Computed values

Q: What does r²SCAN give for KLi2SbS4 (I-42m) (+4.5% shear strain between [110] and [001])?
A: The ε(0) is 7.4.

Q: What does GGA-PBEsol give for GaSc$_{3}$O$_{6}$ (Cmc2$_{1}$, No. 36) (under an applied pressure of 12 GPa)?
A: The average volume per atom is 10.2 Å³ per atom.

Q: What does PET-OMat-S (machine-learned potential) give for BiBaNa (P4/nmm, No. 129)?
A: The elastic stiffness coefficient c$_{44}$ is 14.09 GPa, the ν (Hill average) is 0.237, the polycrystalline longitudinal sound velocity is 2.786 km s⁻¹, the S-wave velocity of the polycrystalline material is 1.635 km s⁻¹ and the Debye temperature (elastic) is 160.2 K.

Task: estimate the GGA-PBEsol result for Ca$_{3}$SSe$_{2}$ (P-3m1, No. 164) (under an applied pressure of 1 GPa).
Answer: calculated electronic band gap 1.83 eV

Q: What does HSE06+D3(BJ) give for LaCl2I (R-3m)?
A: The elastic stiffness coefficient c$_{13}$ is 13.62 GPa, the elastic stiffness coefficient c$_{33}$ is 31.56 GPa, the elastic stiffness coefficient c$_{44}$ is 12.77 GPa and the ν (Hill average) is 0.381.

Q: What does SevenNet-l3i5 (machine-learned potential) give for NaMgTlF4 (I4mm)?
A: The formation energy is -2.80 eV/atom.

Q: What does DD-RSH-CAM give for CuAlSnSe4 (I-4)?
A: The calculated electronic band gap is 2.13 eV.
In experiments on CuAlSnSe4 (tetragonal), the band gap is 1.9 eV.

Task: estimate the SOGGA11 result for HfBiCuS$_{4}$ (Imma, No. 74) (remark: doubtful: it includes the strain energy of another functional's geometry).
Answer: formation energy -0.78 eV/atom

Task: estimate the PET-OMat-S (machine-learned potential) result for CuCa$_{2}$SrBa (P4/mmm, No. 123).
Answer: isotropic shear modulus μ (Hill approximation) 8.16 GPa, Young's modulus (Voigt–Reuss–Hill average) 20.80 GPa, elastic stiffness coefficient c$_{11}$ 26.61 GPa, elastic stiffness coefficient c$_{12}$ 11.79 GPa, elastic stiffness coefficient c$_{13}$ 8.77 GPa and elastic stiffness coefficient c$_{33}$ 26.39 GPa

Q: What does rVV10 give for Te$_{4}$AsP$_{3}$Se$_{2}$ (Cm, No. 8)?
A: The formation energy is 0.08 eV/atom.

Task: estimate the HISS result for VWSi$_{2}$C$_{4}$ (P3m1, No. 156).
Answer: average volume per atom 10.9 Å³ per atom

Task: estimate the HSE result for BeTe (F-43m, No. 216).
Answer: calculated electronic band gap 2.71 eV
Measurements on it find a band gap of 2.8 eV (indirect).